Computed values

MS-PBEl gives the (100) surface of ThPd2Ge2 [I4/mmm] (6.4 Å film) (remark: doubtful: it includes the strain energy of another functional's geometry) a surface energy of 1.53 J/m2. HSE06 gives La4Y3AlO12 [P-1] a calculated band gap of 5.92 eV. r2SCAN gives CaAg2Se2 [P-3m1] a volume of 23.2 Å³/atom. WC predicts that L12 Pt3In [Pm-3m] has a density of states within about 0.4 eV of the Fermi level of 0.699 states/eV per atom. HISS+SOC gives LaNiGa3 [I-4m2] a density of states within about 0.2 eV of the Fermi level of 0.325 states/eV per atom. SevenNet-0 (machine-learned potential) predicts that BaCaZn [P4/mmm] has a bulk modulus of 18 GPa. PBEsol gives the (010) surface of Mg2GaGe [P21/m] (7.9 Å film) a density of states within about 0.2 eV of the Fermi level of 0.424 states/eV per atom. HSE06 predicts that ordered LaGa0.5Al3.5 [P-4m2] has a density of states within about 0.4 eV of the Fermi level of 0.386 states/eV per atom. PBEsol predicts that the Zr3TiVN5(010) surface [Imm2] (4.4 Å film) (remark: not the ground state) has a net magnetic moment of 0.12 μB/atom. HSE06 gives an In atom occupying a Mg lattice site in ordered Mg0.5Zn0.5SiP2 [I-4] (1 in 5) a calculated widest gap near the Fermi level of 1.972 eV and a calculated gap between filled and empty levels of 0.000 eV. r2SCAN predicts that the (001) surface of SrMnZrN3 [P21/m] (14.6 Å film) (remark: doubtful) has a surface energy of 1.43 J/m2. PBEsol gives the V3W3N4(110) surface [P4mm] (4.1 Å film) a work function of 3.71 eV. PBEsol predicts that a neutral missing Te atom (site 1 of 6) in Cd2HgTe3 [Cm] (36-atom cell, from the pure elements) has a formation energy of 2.42 eV. vdW-DF3-opt1 predicts that AgAuLiPO4 [I-4] (remark: doubtful: the gap is so narrow that the bands may be inverted) has a hole mass (harmonic mean over directions) of 3.253 m_e. BLYP predicts that a Fe atom occupying an Al lattice site (next to 8 Al and 4 W) in W4PtCuAl10 [I4/mmm] (10% Fe) has a density of states within about 0.4 eV of the Fermi level of 0.587 states/eV per atom, a spin polarisation near the Fermi level of -5.86 %, a net spin moment of the cell of 3.497 μB and a largest spin moment on one atom of 2.609 μB. HSE06 predicts that Ru2O5 [C2/c] has a density of states within about 0.4 eV of the Fermi level of 0.408 states/eV per atom. r2SCAN predicts that a Si atom occupying a P lattice site in LaH6P3O12 [P3] (1 in 9) (remark: doubtful: the cell isn't fully relaxed) has a substitution energy of 0.91 eV. HSE06 predicts that a neutral Y vacancy in YAgHfS4 [Imma] (28-atom cell, from the pure elements) (remark: doubtful: it includes the strain energy of another functional's geometry) has a formation energy of 10.15 eV. LDA gives a N atom occupying an As lattice site (site 6 of 6) in In5GaAs6 [P3m1] (1 in 18) a calculated gap between filled and empty levels of 0.000 eV. r2SCAN predicts that the (001) surface of Nb4Au [C2/m] (16.2 Å film) has a work function of 3.63 eV. BEEF-vdW predicts that a (010)-oriented film of MnIr5 (about 11 Å thick, with Rh for the outermost Ir) has a work function of 5.09 eV. PBEsol gives a neutral Zn-on-As antisite in CsZnAs [P63/mmc] (24-atom cell, from the pure elements) a formation energy of 2.36 eV. HISS predicts that the (110) surface of TiGeO4 [C2/m] (10.5 Å film) (remark: doubtful: it includes the strain energy of another functional's geometry) has a surface energy of 0.76 J/m2. LDA gives the (110) surface of Ba2Ta2O7 [C2/m] (6.2 Å film) (remark: doubtful: it includes the strain energy of another functional's geometry) a surface energy of 0.58 J/m2. r2SCAN predicts that Na5RuO4 [C2/m] has a hole mass (harmonic mean over directions) of 2.508 m_e and a largest spin moment on one atom of 2.233 μB. SG4 predicts that TaW2Mo [P4mm] has a density of states within about 0.2 eV of the Fermi level of 0.411 states/eV per atom and a mean Fermi velocity of 7.394 10⁵ m/s. r2SCAN-L predicts that the Sc5RhGa4(110) surface [P4/mmm] (9.3 Å film) (remark: doubtful: it includes the strain energy of another functional's geometry) has a surface energy of 1.24 J/m2. PBEsol gives the UCuBi2(100) surface [P4/nmm] (9.0 Å film) (remark: not the ground state) a mean distance to the nearest neighbour of 2.871 Å, a distance between the film's outermost nuclei of 7.100 Å and a shortest distance between two atoms of 2.669 Å. HSE06 gives Sc8As4S3 [C2/m] a density of states within about 0.4 eV of the Fermi level of 0.335 states/eV per atom. SevenNet-l3i5 (machine-learned potential) predicts that neutral Zr on the Mo site in cubic Laves phase ZrMo2 (24-atom cell, Zr-rich) has a formation energy of 0.24 eV. HSE06 predicts that the YScAs(101) surface [P4/nmm] (3.6 Å film) has a calculated band gap of 0.00 eV. HSE06 gives a free-standing 2D crystal of InTaOBr4 [C2] (2 layers) a calculated smallest direct gap of 2.031 eV and a hole mass (harmonic mean over directions) of 0.439 m_e.